Computed values

formula, symmetry, system, functional, electron affinity [eV]
tetragonal Cs₂CuAuI₆, I4/mmm, "(100)-oriented surface, 12.1 Å thick film", DFT-HSE06, 4.84
CaZnSbH, R-3m, "(11-20) surface, 6.5 Å film", HISS+SOC, 3.28
trigonal InSiTe₃, P-31m, "2D slab, 1 monolayer", PBEsol+D3(BJ), 4.20
rhombohedral NaHgF₃, R3c, "(11-20)-oriented surface, 11.7 Å thick film", DFT-HSE06, 4.56